## t-phase ZrO2 (P42/nmc) with 12.5% Sc (cation-site basis) and 3.12% compensating O vacancies (O-site basis), lattice-matched to the polar phase's (111) plane under -2% biaxial strain, own minimum-energy orientation, cation disorder from a single Zr28Sc4O62 SQS
r2SCAN+rVV10 results
remark: this method missed its lab check
energy relative to the antipolar Pbca film: -30.5 meV per formula unit